At the TASK level, C interstitial near the 4H-SiC(11-20)/nitrided SiO2 interface (interface 2, depth 0.9 Å (a-SiO2), coordinated by 1 N at charge +2 and by 1 H, 1 O, 2 Si at charge -2) (remark: one site in one model; shallow levels aren't counted; the defect moves or rebonds away from this site) shows an equilibrium defect charge at EF − EV = 0, referenced to the 4H-SiC valence band of 1 e and a defect charge state with the Fermi level at the conduction band edge of 4H-SiC of -1 e.